Computed values

HSE gives BeMgCdSSe2 (space group #31) (superlattice, 2/2 stacking) a mean interatomic distance between cadmium and its 4 nearest neighbouring atoms of 2.594 Å.